First-principles data

V_O defect in the interface region of a-Al₂O₃ on a-In₃GaZn₂O₈, 3.2 Å into the amorphous Al2O3 from interface 1, at a site bonded to 3 Al by TASK (remark: one site in one model; one charge is only metastable; the same calculation in HSE06 missed its lab check) => Et − Ev (+1/0), a-In₃GaZn₂O₈ 2.15 eV
an O vacancy with added H near the interface of amorphous HfO2 on amorphous In3GaZn2O8, 2.9 Å into the amorphous In3GaZn2O8 from interface 1 by DFT-HSE06 (remark: one site in one model; one charge is only metastable; the glass itself may hold the carrier; the passivant doesn't stay bonded at the defect; includes a wider rearrangement of the stack; its depth differs with its charge; this method missed its lab check) => Et − Ev (+3/+1), a-In₃GaZn₂O₈ 2.54 eV